Simulation summary

We ran DFT-PBE on Ag$_2$Ni$_5$ (1 0 0) [C2/m] (10.2 Å thick) and found that its average nearest-neighbor distance ⟨d$_{NN}$⟩ is 2.459 angstrom, its separation of the film's two opposite outermost atomic planes is 9.108 angstrom and its minimum interatomic distance is 2.344 angstrom.
We ran PBE+D3(BJ) on a sheet of WSSe [P-3m1] (1 layer) and found that its average nearest-neighbor distance ⟨d$_{NN}$⟩ is 2.456 angstrom, its thickness excluding van der Waals radii is 3.264 angstrom and its a-axis length is 3.222 angstrom.
When ZnCdSSe (11-20) [R3m] (4.1 Å thick) is calculated with DFT-PBEsol, the average nearest-neighbor distance ⟨d$_{NN}$⟩ is 2.332 angstrom, the separation of the film's two opposite outermost atomic planes is 2.435 angstrom and the minimum interatomic distance is 2.259 angstrom.
We ran DFT-PBEsol on the (1 0 0) face of anduoite (ruthenium diarsenide) (5.4 Å thick) and found that its average nearest-neighbor distance ⟨d$_{NN}$⟩ is 2.357 angstrom, its separation of the film's two opposite outermost atomic planes is 4.492 angstrom and its minimum interatomic distance is 2.346 angstrom.
We ran DFT-PBEsol on the (010) surface of Pb5Se2Te3 [C2/m] (6.3 Å film) and found that its average nearest-neighbor distance ⟨d$_{NN}$⟩ is 2.897 angstrom, its separation of the film's two opposite outermost atomic planes is 3.438 angstrom and its minimum interatomic distance is 2.777 angstrom.
We ran DFT-PBEsol on NbTaN (1 0 0) [P4/nmm] (6.2 Å thick) and found that its average nearest-neighbor distance ⟨d$_{NN}$⟩ is 2.097 angstrom, its separation of the film's two opposite outermost atomic planes is 4.849 angstrom and its minimum interatomic distance is 2.016 angstrom.
When an isolated sheet of Bi$_2$FeSe$_4$ [R-3m] (1-layer-thick film) is calculated with rev-vdW-DF2, the average nearest-neighbor distance ⟨d$_{NN}$⟩ is 2.765 angstrom, the thickness excluding van der Waals radii is 10.05 angstrom and the a-axis length is 4.011 angstrom.
When C49-titanium disilicide (1 0 0) (7.0 Å thick) is calculated with DFT-PBEsol, the average nearest-neighbor distance ⟨d$_{NN}$⟩ is 2.466 angstrom, the separation of the film's two opposite outermost atomic planes is 5.382 angstrom and the minimum interatomic distance is 2.417 angstrom.
We ran DFT-r2SCAN on ordered Mg$_{0.5}$Hg$_{0.5}$Te (11-20) [R3m] (4.6 Å thick) and found that its average nearest-neighbor distance ⟨d$_{NN}$⟩ is 2.738 angstrom, its separation of the film's two opposite outermost atomic planes is 2.888 angstrom and its minimum interatomic distance is 2.721 angstrom.
We ran DFT-PBEsol on the (010) surface of HfTaNbC3 [Imm2] (9.0 Å film) and found that its average nearest-neighbor distance ⟨d$_{NN}$⟩ is 2.160 angstrom, its separation of the film's two opposite outermost atomic planes is 6.799 angstrom and its minimum interatomic distance is 2.055 angstrom.
When SnCdTl$_2$Te$_4$ (1 0 0) [I-42m] (13.0 Å thick) is calculated with DFT-PBE, the average nearest-neighbor distance ⟨d$_{NN}$⟩ is 3.008 angstrom, the separation of the film's two opposite outermost atomic planes is 11.77 angstrom and the minimum interatomic distance is 2.783 angstrom.
When PtZrSi (1 1 0) [F-43m] (8.6 Å thick) is calculated with DFT-PBEsol, the average nearest-neighbor distance ⟨d$_{NN}$⟩ is 2.527 angstrom, the separation of the film's two opposite outermost atomic planes is 6.579 angstrom and the minimum interatomic distance is 2.431 angstrom.